crystal; symmetry; case; method; remark; result
MgRh2; P63/mmc; -; HSE06; doubtful: it includes the strain energy of another functional's geometry; energy of formation -0.39 eV/atom
tetragonal silicon(IV) selenide (SiSe2); P-4m2, #115; -; HSE06+D3; doubtful: the result may have an error that comes from the set-up or the analysis; mean electron mass 0.26 m_e
hexagonal TaIrCo; P6_3/mmc, #194; -; PBEsol; -; density of states within about 0.2 eV of the Fermi level 0.725 states/eV per atom
niobium disulphide (NbS2); -; P atom occupying a S lattice site (PS) in a sheet, substitution level 1/24; r2SCAN+SOC; doubtful: it includes the strain energy of another functional's geometry; substitution energy 1.26 eV
hexagonal Mg2RhSi; P6_3/mmc, #194; neutral vacancy on the Mg sublattice (VMg), 32 atoms/cell; HSE06; doubtful; density of states within about 0.4 eV of the Fermi level 0.277 states/eV per atom
monoclinic BaSrLaTaO6; Cm, #8; -; HSE06; -; "mean distance from Ba to its 5 nearest neighbours 2.738 Å; mean distance from Sr to its 5 nearest neighbours 2.594 Å"
monoclinic HfZr2N; C2/m, #12; -; PBEsol; -; volume 17.6 Å³/atom
orthorhombic Ti6TaIn5; Cmmm, #65; -; PBEsol; -; "density of states within about 0.4 eV of the Fermi level 0.911 states/eV per atom; shear modulus (Hill average) 39.02 GPa; Young's modulus (Hill average) 105.1 GPa; Poisson's ratio (Hill average) 0.347"
trigonal Hf4ZrS8Te2; P3m1, #156; neutral vacancy on the S sublattice (VS) (site 4 of 8), 45-atom supercell, elemental reference states; r2SCAN; doubtful: it includes the strain energy of another functional's geometry; defect formation energy 4.31 eV
tetragonal HfTaC2(110); P4/nmm, #129; film thickness 6.8 Å; r2SCAN+SOC; -; calculated band gap 0.00 eV
orthorhombic Ti4Al3; Cmmm, #65; Si atom occupying an Al lattice site (SiAl), substitution level 1/12; PBEsol; -; density of states within about 0.4 eV of the Fermi level 0.666 states/eV per atom
Ti6ZnTe2; P-62m; (10-10) surface, 12.2 Å film; PBEsol; -; density of states within about 0.2 eV of the Fermi level 1.359 states/eV per atom
orthorhombic PtPd5GeSi2; Amm2, #38; Cu atom occupying a Pd lattice site (CuPd) (site 3 of 3), substitution level 1/20; PBEsol; -; density of states within about 0.4 eV of the Fermi level 0.178 states/eV per atom
gamma-titanium monoaluminide; P4/mmm, #123; -; PBEsol; -; density of states within about 0.4 eV of the Fermi level 0.906 states/eV per atom
Hf2MoPd; Fm-3m; neutral Pd-on-Mo antisite, 32-atom cell, from the pure elements; r2SCAN+SOC; doubtful: it includes the strain energy of another functional's geometry; defect formation energy -0.91 eV
triclinic Si7C3Ge4; P1, #1; Bi atom occupying a Si lattice site (BiSi) (site 6 of 7), substitution level 1/14; r2SCAN; -; substitution energy 1.81 eV
Bi2Te3-type diindium tritelluride; -; Si atom occupying an In lattice site (SiIn), substitution level 1/14; rVV10; -; substitution energy 0.95 eV
tetragonal MgSc3Au2; P4/mmm, #123; neutral Au antisite on the Sc site (AuSc) (14-fold site), 54 atoms/cell; HSE06; -; density of states within about 0.4 eV of the Fermi level 0.538 states/eV per atom
monoclinic Ba3MoO6; C2/m, #12; -; r2SCAN+D3(BJ); -; hole mass (harmonic mean over directions) 1.832 m_e
MgYTl; -; (10-10) film, about 13 Å thick; LDA; -; density of states within about 0.2 eV of the Fermi level 0.631 states/eV per atom
monoclinic In5GaP4Sb2; Pm, #6; Sn atom occupying an In lattice site (SnIn) (site 1 of 5), substitution level 1/10; HSE06; doubtful: it includes the strain energy of another functional's geometry; substitution energy 1.32 eV
monoclinic CaMg2Al2N4; Cm, #8; -; PBEsol; -; median energy of the optical transitions 6.513 eV
Ga2Al2AsSb3; Pmm2; neutral Al vacancy, 32-atom cell; PBEsol; -; calculated gap between filled and empty levels 0.000 eV
tetragonal SrZn2GeSi; I4mm, #107; neutral vacancy on the Si sublattice (VSi), 25-atom supercell, elemental reference states; HSE06; doubtful: it includes the strain energy of another functional's geometry; defect formation energy 0.87 eV